* glassy InGaZnO₄, Zn atom (bonded to 4 O; 3.14 Å from the defect) at an O vacancy holding one H (charge +1; as H on metal; the missing O was bonded to 2 In and 2 Zn; nearest metals In at 2.0 Å, Zn at 2.2 Å, Zn at 2.2 Å, In at 2.6 Å and Zn at 3.2 Å): r2SCAN (remark: not checked against measurements; a learned potential made the glass; without the cell's charged background, about 0.2 eV higher per unit of positive charge; with the core hole its sign may differ) initial-state Zn 1s binding-energy shift (relative to its element's mean in the defect-free film) 0.27 eV, initial-state Zn 1s binding-energy shift (relative to the same atom without the defect) 0.11 eV